Calculated properties

Q: What does r2SCAN meta-GGA give for the (101̄0) surface of Ni₂Ti (space group P6₃/mmc) (8.1 Å thick layer)?
A: The surface formation energy is 2.37 J/m².

Q: What does N12 give for the (001) surface of Ti₃SiC (space group Pnma) (5.9 Å thick layer) (remark: doubtful: it includes the strain energy of another functional's geometry)?
A: The surface formation energy is 2.69 J/m².

Task: estimate the PET-OMAD-S (machine-learned potential) result for the (100) surface of Zn₃Ca₂ (space group Immm) (4.4 Å thick layer).
Answer: surface formation energy 0.78 J/m²

Task: estimate the HSEsol result for the (110) surface of AlIrRuZr (space group F4̄3m) (8.8 Å thick layer) (remark: doubtful: it includes the strain energy of another functional's geometry).
Answer: surface formation energy 2.82 J/m²

Q: What does EAM (force field) give for the (110) surface of AlCo₃ (space group Fm3̄m) (4.0 Å thick layer)?
A: The surface formation energy is 2.90 J/m².

Task: estimate the vdW-DF-cx result for the (001) surface of LiO₂ (lithium superoxide) (space group Pbca) (3.7 Å thick layer) (remark: doubtful: it includes the strain energy of another functional's geometry).
Answer: surface formation energy 0.46 J/m²

Task: estimate the r2SCAN meta-GGA result for the (101̄0) surface of RuY₆Sb₂ (space group P6̄2m) (7.0 Å thick layer).
Answer: surface formation energy 0.91 J/m²

Task: estimate the HISS result for the (0001) surface of BiCo₃La₃ (space group P6₃/m) (10.6 Å thick layer) (remark: doubtful: it includes the strain energy of another functional's geometry).
Answer: surface formation energy 1.14 J/m²